Computed values

O substituting for N in a stack of amorphous HfO₂ sandwiched between TiN(001) electrodes, in the electrode's outer plane at interface 1, at a site bonded to 5 Ti, 8.6×10¹³ per cm² by r²SCAN (remark: one site in one model) -> shortest interatomic distance from the O atom to a bonded neighbor, Ti 2.05 Å, Bader charge of the O atom -1.40 e